First-principles data

mTASK gives Al$_3$B$_5$N$_5$P$_3$ in Cm a CBM effective mass of 0.83 m_0.
SevenNet-l3i5 (machine-learned potential) predicts that ScPd$_7$Ge$_2$ in I4/mmm has a G$_{VRH}$ of 36.46 GPa, a Young's modulus E in the Hill approximation of 100.1 GPa, an elastic stiffness c11 of 170.8 GPa, an elastic stiffness c12 of 110.0 GPa, an elastic stiffness c13 of 112.5 GPa and an elastic stiffness c33 of 164.1 GPa.